Ho2Cu2In (space group P4/mbm), (110) surface, ending in half a plane of Ho over Cu by DFT (r2SCAN) -> electron work function 3.68 eV
NdRh2Ge2 (space group I4/mmm), (001) surface, ending in half a plane of Nd over Ge by DFT (r2SCAN) -> electron work function 2.35 eV
MnNb3S6 (space group P6322), (10-11) surface, ending in S over Nb, S, S, Nb, S, S, Nb, S and Mn by DFT (r2SCAN) -> electron work function 4.57 eV
AsTeSe4(201) (space group C2/m), half a plane of Se termination above Se and As by r²SCAN+rVV10 -> electron work function 5.22 eV
Sc2MgZr(100) (space group P4/mmm), half a plane of MgZr termination above 2 Sc by DFT (r2SCAN) -> electron work function 3.40 eV
Ni4N (tetranickel nitride) (space group Pm-3m), (100)-oriented surface, Ni2N termination above 2 Ni by DFT (r2SCAN) -> electron work function 5.04 eV
A-site-ordered perovskite AgCu3V4O12(100), 4 O termination above 4 V by DFT (r2SCAN) -> electron work function 4.80 eV
Ti3GaC(021) (space group Cmcm), half a plane of Ti termination above C by DFT (r2SCAN) -> electron work function 3.33 eV